Calculated properties

Crystal; Functional; Remark; Result
rhenium atom replacing molybdenum in a free-standing 2H-MoS2 monolayer; dielectric-dependent range-separated hybrid r2SCAN; "a charge is only barely stable; such values missed their lab check"; "(0/-) CTL above the VBM 2.68 eV; (0/-) CTL below the CBM 0.08 eV; position of the 0/-1 defect transition level relative to E_vac -3.98 eV"
PH3 adsorbed on RhSi(011) (MnP type, b < a < c setting) with Si termination; rev-vdW-DF2; this method missed its lab check on binding energies; "G_ads (harmonic), 10 Pa, 200 °C 0.10 eV; G_ads (harmonic), 10 Pa, 300 °C 0.33 eV; G_ads (harmonic), 10 Pa, 400 °C 0.57 eV"